DFT results

## C₂₄H₃₅I₂NO₅ [P1]
r²SCAN+rVV10 results
mean Bader charge (C): 0.21 e
mean Bader charge (H): 0.07 e
mean Bader charge (O): -1.15 e
mean Bader charge (N): -0.93 e
mean Bader charge (I): -0.30 e

## Pd₇InBi₂As₂ [C2/m]
DFT (r2SCAN) results
interband ε2 (0.5 eV): 62
interband ε2 (0.75 eV): 51
interband ε2 (1 eV): 53
interband ε2 (1.25 eV): 55
interband ε2 (1.5 eV): 38
interband ε2 (2 eV): 21

## Ca₃AlP₃ [Pnma]
DFT (r2SCAN) results
bulk over shear modulus: 1.53
longitudinal sound speed: 6.42 km/s
transverse sound speed: 3.79 km/s
mean sound speed: 4.20 km/s
Debye temperature: 441 K
minimum lattice thermal conductivity: 0.97 W/(m K)

## SbAsTe₃ [Pnma]
r²SCAN+rVV10 results
quadrupole coupling size (As): 50.3 MHz
highest NQR line (As): 25.2 MHz

## Ta₄RhIr₃ [Pmmm]
DFT (r2SCAN) results
remark: metallic, and in good metals electrons carry most of the heat
bulk over shear modulus: 2.66
longitudinal sound speed: 4.81 km/s
transverse sound speed: 2.41 km/s
mean sound speed: 2.70 km/s
Debye temperature: 321 K
minimum lattice thermal conductivity: 0.85 W/(m K)

## Cu₂Au₂Ge [C2/m]
hybrid DFT (HSE06) results
computed band gap: 0.0 eV

## Rb3SiTe3 [C2/m]
r²SCAN+SOC results
valence spin splitting: 0.00 meV
valence spin splitting coefficient α: 0.00 eV Å
conduction spin splitting: 0.00 meV
conduction spin splitting coefficient α: 0.00 eV Å

## filled skutterudite LaFe₄Sb₁₂
DFT (r2SCAN) results
remark: metallic, and in good metals electrons carry most of the heat
bulk over shear modulus: 1.15
longitudinal sound speed: 4.46 km/s
transverse sound speed: 2.83 km/s
mean sound speed: 3.11 km/s
Debye temperature: 327 K
minimum lattice thermal conductivity: 0.70 W/(m K)
lab value: longitudinal speed of sound = 4.6 km/s (skutterudite, 298 K, 99% dense), transverse speed of sound = 2.71 km/s (skutterudite, 298 K, 99% dense), Debye temperature = 305 K

## YMgCo₂Ni₂ [Imm2]
DFT (r2SCAN) results
remark: metallic, and in good metals electrons carry most of the heat
bulk over shear modulus: 2.49
longitudinal sound speed: 5.26 km/s
transverse sound speed: 2.69 km/s
mean sound speed: 3.02 km/s
Debye temperature: 370 K
minimum lattice thermal conductivity: 1.0 W/(m K)

## LaCoSb [Cmcm]
DFT (r2SCAN) results
magnetic moment: 0.0 μB/atom

## Ag5VS4Cl2 [Amm2]
r²SCAN+SOC results
valence spin splitting: 0.00 meV
valence spin splitting coefficient α: 0.09 eV Å
conduction spin splitting: 0.00 meV

## La₂RuZn₂ [C2/m]
DFT (r2SCAN) results
remark: elastically unstable
density: 7.17 g/cm³

## La₂Ir₅P₃ [Ibam]
DFT (r2SCAN) results
interband ε2 (3 eV): 13
interband ε2 (5 eV): 9.3

## LiPrSn [P6₃mc]
DFT (r2SCAN) results
mean Bader basin volume (Li): 3.8 Å³
mean Bader basin volume (Pr): 25.0 Å³
mean Bader basin volume (Sn): 48.6 Å³

## GaPO₄·H₂O [C2/c]
DFT (r2SCAN) results
energy above hull: 0.0 meV/atom
cohesive energy: 4.69 eV/atom
density: 3.63 g/cm³

## NpHBr₆ [C2/m]
r²SCAN+rVV10 results
electron mass (along b): 13 m_e
electron mass (at 13° from the normal to the ab plane): 23 m_e

## SrInAs [Pnma]
r²SCAN+rVV10 results
band centre from the Fermi level (filled shells, As 4p): -2.82 eV

## K₃PaSe₄ [Cmmm]
r²SCAN+rVV10 results
electron effective mass: 9.00 m_e

## In3Bi2 [C2/c]
r²SCAN+rVV10 results
resistivity times mean free path along worst axis: 33.3 ×10⁻¹⁶ Ω m²

## V₃OF₁₁ [Pc]
r²SCAN+U+rVV10 results
mean Bader basin volume (V): 6.5 Å³
mean Bader basin volume (O): 13.3 Å³
mean Bader basin volume (F): 13.5 Å³

## Ba₄BiAsO [Cmcm]
r²SCAN+rVV10 results
volume: 35 Å³/atom

## Cu2AlTeSe2 [Cmc21]
DFT (r2SCAN) results
width of hyperbolic range: 0.00 eV
mean interband ε2 from 800 to 2500 nm: 8.8

## SrB₂S₄ [R-3]
hybrid DFT (HSE06) results
computed band gap: 3.9 eV

## BaAlSn2 [Cmcm]
DFT (r2SCAN) results
permittivity at 633 nm (ε1): 5.4
permittivity at 633 nm (ε2): 18

## C₉H₈O [P2₁/c]
r²SCAN+rVV10 results
elastic constant (C11): 18.7 GPa
elastic constant (C12): 7.5 GPa
elastic constant (C13): 14.3 GPa
elastic constant (C22): 15.4 GPa
elastic constant (C23): 5.0 GPa
elastic constant (C33): 42.2 GPa

## Tl2AcSbTe4 [P2/m]
r²SCAN+rVV10 results
energy above hull: 56 meV/atom
cohesive energy: 3.42 eV/atom
density: 7.15 g/cm³
formation energy with spin-orbit coupling: -0.711 eV/atom

## Ho₃ReO₇ [C222₁]
DFT (r2SCAN) results
electron effective mass: 3.70 m_e

## Na₄BaCu₃F₁₂ [Im-3]
r²SCAN+U results
other spins edge below the valence band top: 0.56 eV
other spins edge above the conduction band bottom: 2.21 eV

## Sr₅Ir₂Zn₅ [C2/m]
DFT (r2SCAN) results
plasma frequency: 2.77 eV
rms Fermi velocity: 3.95 ×10⁵ m/s
resistivity times mean free path: 29.1 ×10⁻¹⁶ Ω m²
lowest plasma frequency: 2.08 eV
highest plasma frequency: 3.23 eV
resistivity times mean free path along best axis: 23.7 ×10⁻¹⁶ Ω m²

## CsGdAuTe₃ [Cmcm]
r²SCAN+rVV10 results
computed band gap: 0.0 eV

## La₃RuSi₃ [C2/m]
DFT (r2SCAN) results
volume: 24 Å³/atom

## ZrTi₃Sb₄ [R3]
DFT (r2SCAN) results
elastic constant (C11): 178 GPa
elastic constant (C12): 68.5 GPa
elastic constant (C13): 78.4 GPa
elastic constant (C33): 178 GPa
elastic constant (C44): 67.5 GPa
elastic constant (C14): 10.5 GPa